First-principles data

According to r²SCAN, VFe4B8 (space group Immm) has a net spin moment of 0.00 μ_B/atom. At the r²SCAN level, EuSi2 (space group P-3m1) shows a net spin moment of 0.00 μ_B/atom. At the r²SCAN+U level, Fe3V2SbO12 (space group Cc) shows a net spin moment of 0.00 μ_B/atom. According to r²SCAN+rVV10, orthorhombic Cl3 Cs1 Li2 (space group Cmc2_1, orthorhombic) has a net spin moment of 0.00 μ_B/atom. According to r²SCAN, orthorhombic Cr1 Mg2 N3 (space group Cmc2_1, orthorhombic) has a net spin moment of 0.17 μ_B/atom. At the r²SCAN level, InSb (space group P63/mmc) shows a net spin moment of 0.00 μ_B/atom. According to r²SCAN, monoclinic Ca2 O8 Zr3 (space group P2_1, monoclinic) has a net spin moment of 0.00 μ_B/atom. At the r²SCAN+rVV10 level, cubic plumbous iodide (space group Pa-3, cubic) shows a net spin moment of 0.00 μ_B/atom. According to r²SCAN+rVV10, Ni6Se5F (space group Cmm2) has a net spin moment of 0.00 μ_B/atom. According to r²SCAN+rVV10, A-type dieuropium trioxide (space group P-3m1, trigonal) has a net spin moment of 2.40 μ_B/atom. According to r²SCAN+rVV10, orthorhombic Cl7 Cs1 Cu2 K2 (space group Cmcm, orthorhombic) has a net spin moment of 0.00 μ_B/atom. At the r²SCAN level, monoclinic N2 O2 Sn1 Zn3 (space group Pm, monoclinic) shows a net spin moment of 0.00 μ_B/atom. According to r²SCAN, tetragonal Cu1 Mn1 Na1 Se2 (space group P4/nmm, tetragonal) has a net spin moment of 0.00 μ_B/atom. At the r²SCAN+rVV10 level, hexagonal Co2 Pt1 S3 (space group P6_3/mcm, hexagonal) shows a net spin moment of 0.00 μ_B/atom. According to r²SCAN, YPd2 (space group Imma) has a net spin moment of 0.00 μ_B/atom. According to r²SCAN+rVV10, orthorhombic As1 Ga1 O3 (space group Pnma, orthorhombic) has a net spin moment of 0.00 μ_B/atom. At the r²SCAN+U+rVV10 level, tetragonal Cl6 Mn1 Na1 Rb2 (space group I4/mmm, tetragonal) shows a net spin moment of 0.40 μ_B/atom. According to r²SCAN, BaAuF7 (space group P-1) has a net spin moment of 0.00 μ_B/atom. According to r²SCAN+U, rhombohedral Cr3 La1 O6 (space group R-3, rhombohedral) has a net spin moment of 0.00 μ_B/atom. According to r²SCAN, monoclinic Co2 Li1 O4 (space group P2/m, monoclinic) (remark: the magnetic order is undecided) has a net spin moment of 0.00 μ_B/atom. According to r²SCAN, tetragonal Ca1 F4 Pb1 (space group I4_1/amd, tetragonal) has a net spin moment of 0.00 μ_B/atom. At the r²SCAN+rVV10 level, beta-Fe2O(PO4) shows a net spin moment of 0.00 μ_B/atom. At the r²SCAN+D4 level, orthorhombic As1 Cl3 O1 (space group Pnma, orthorhombic) shows a net spin moment of 0.00 μ_B/atom. According to r²SCAN+rVV10, rhombohedral Au1 Li1 O2 Zn1 (space group R3m, rhombohedral) has a net spin moment of 0.00 μ_B/atom.